Simulation summary

Calculations on Gd2CuO4 in I4/mmm with HSE06 yield a HSE06 band gap of 2.49 eV. In experiments on it, the optical gap is 1.36 eV.